DFT (r2SCAN) run on MoYN3 [C2/c] finished: r2SCAN gap to mean electron mass ratio Eg/me* = 1.41 eV/mₑ